First-principles data

crystal & space group & system & functional & remark & result \\
\hline
one Sr atom on free-standing monolayer 1H-WS2 with a vacancy of one W and three of its S neighbours (cut from the upper face) & - & - & rev-vdW-DF2 on r²SCAN+rVV10 geometries & the same calculation in r2SCAN+rVV10 missed its lab check & E_ads at the most favorable site, referenced to the isolated atom, positive for binding 3.71 eV; ΔETS for atom permeation, referenced to the gas-phase atom -1.73 eV; ΔE_min (ref. adatom on pristine sheet) -2.85 eV; saddle-point energy for permeation through the sheet, relative to an adatom on the pristine sheet -0.87 eV \\
Ru & P63/mmc, No. 194 & F-S pair, with F off-centre on a vacant Ru site and S on the Ru site,, periodic simulation cell of 96 sites & DFT (r2SCAN) & this method missed its lab check on indium's pairs in Cu and Ag; may include binding to the vacancy beside F; the two sharing one site, which wasn't tried, may be lower; the interaction reaches far, so further shells and periodic images may matter & E_bind for the most energetically favourable geometry found (positive if bound) 1.414 eV \\
Cu & Fm-3m, No. 225 & Ni_Cu-B_i pair, supercell of 108 sites, pair distance 1.84 Å, 4 shared host neighbours, B with 5 neighbouring Cu & PBEsol on rescaled r²SCAN geometries & not checked against measurements; the lone B has another site of nearly the same energy & binding energy Eb (positive values indicate an attractive interaction) 0.445 eV \\
single Pb atom on freestanding 1T-PtSe2 monolayer with two Se vacancies at nearest sites on opposite faces & - & - & HSE06+rVV10 on r²SCAN+rVV10 geometries & the same calculation in r2SCAN+rVV10 missed its lab check; may not be converged & E_ads at the most favorable site, referenced to the isolated atom, positive for binding 4.32 eV; ΔETS for atom permeation, referenced to the gas-phase atom -3.03 eV; ΔE_min (ref. adatom on pristine sheet) -2.77 eV; saddle-point energy for permeation through the sheet, relative to an adatom on the pristine sheet -1.48 eV \\
one Cd atom on substrate-free monolayer 1H-WSe2 with a W-centred vacancy complex that includes all six Se neighbours, three from each face & - & - & HSE06+rVV10 on r²SCAN+rVV10 geometries & the same calculation in r2SCAN+rVV10 missed its lab check; the empty opening is metastable & E_ads at the most favorable site, referenced to the isolated atom, positive for binding 3.82 eV; ΔE_min (ref. adatom on pristine sheet) -3.58 eV \\
one Cr atom on defective free-standing monolayer 1H-MoS2 (a single V_S in the upper face) under 6% biaxial tension & - & - & RPBE on r²SCAN+rVV10 geometries & the same calculation in r2SCAN+rVV10 missed its lab check & E_ads at the most favorable site, referenced to the isolated atom, positive for binding 2.89 eV; ΔETS for atom permeation, referenced to the gas-phase atom -1.88 eV; ΔE_min (ref. adatom on pristine sheet) -1.44 eV; saddle-point energy for permeation through the sheet, relative to an adatom on the pristine sheet -0.43 eV \\
single Sc atom on freestanding 1H-phase MoSe2 monolayer with two Se vacancies on opposite faces at nearest sites & - & - & r²SCAN+rVV10 & this method missed its lab check & E_ads at the most favorable site, referenced to the isolated atom, positive for binding 4.68 eV; ΔETS for atom permeation, referenced to the gas-phase atom -2.51 eV; energy at the most stable site relative to bulk Sc -0.48 eV; ΔETS for passing through the sheet (ref. bulk Sc) 1.68 eV; ΔE_min (ref. adatom on pristine sheet) -2.67 eV; saddle-point energy for permeation through the sheet, relative to an adatom on the pristine sheet -0.51 eV \\
RuAl & Pm-3m, No. 221 & defect pair of interstitial oxygen and off-center fluorine substituting for ruthenium, CsCl-type structure, 108-site supercell & RPBE on rescaled r²SCAN geometries & not checked against measurements; may include binding to the vacancy beside F & E_bind for the most energetically favourable geometry found (positive if bound) 1.196 eV \\
Ir & Fm-3m, No. 225 & C_i-F_Ir defect pair (F off-center), pair at 1.33 Å in a cell of 108 lattice sites, bridged by 3 host atoms, 3 Ir in the first shell of C, 12 in that of F & RPBE on rescaled r²SCAN geometries & not checked against measurements; may include binding to the vacancy beside F; the interaction reaches far, so further shells and periodic images may matter & binding energy Eb (positive values indicate an attractive interaction) 1.032 eV \\
Al & Fm-3m, No. 225 & Mn_Al-O_i pair, 108-site supercell, pair separation 4.35 Å, 1 common host neighbor, O coordinated by 4 Al & RPBE on rescaled r²SCAN geometries & not checked against measurements; may not be converged with the k-mesh & binding energy Eb (positive values indicate an attractive interaction) 0.026 eV \\
Mo & Im-3m, No. 229 & substitutional Cu-P pair (both on Mo sites), periodic simulation cell of 108 sites & RPBE on rescaled r²SCAN geometries & the same calculation in r2SCAN missed its lab check on indium's pairs in Cu and Ag & E_bind for the most energetically favourable geometry found (positive if bound) 0.133 eV \\
single Pb adatom on free-standing monolayer h-BN with a six-atom ring vacancy & - & - & r²SCAN+rVV10 & this method missed its lab check & E_ads at the most favorable site, referenced to the isolated atom, positive for binding 5.11 eV; ΔETS for atom permeation, referenced to the gas-phase atom -5.08 eV; energy at the most stable site relative to bulk Pb -2.01 eV; ΔETS for passing through the sheet (ref. bulk Pb) -1.98 eV; ΔE_min (ref. adatom on pristine sheet) -4.58 eV; saddle-point energy for permeation through the sheet, relative to an adatom on the pristine sheet -4.55 eV \\